r2SCAN+rVV10 with PBEsol's Born charges and ε∞ gives the 8-formula-unit perovskite BaZrO3 cell containing 1 In and 1 Ta in place of Zr atoms (most stable configuration found, fully relaxed (zero stress), space group P-1, a ≤ b ≤ c in pseudocubic setting, single domain, clamped, 0 K) (remark: this method missed its lab check; its symmetry isn't settled) a mean static relative permittivity of 50.0, a static dielectric constant along a of 53.1, a static relative permittivity along the b axis of 53.4 and a c-axis static dielectric constant of 43.5.